α-cristobalite SiO2(101) with a single-silanol density of 4.9 nm⁻², band of the Si-O stretch of O bonded to Hf and Si (mixed with the Hf-O stretch of O bonded to Hf and Si; one mode per cell) at the reacting site after the step O-H* + Hf(OiPr)4 → O-Hf(OiPr)3* + iPrOH, 1.6 nm² cell by DFT-PBEsol (remark: another conformer than in r2SCAN+rVV10; the product may have lower forms) → mean length of the stretching bonds 1.613 Å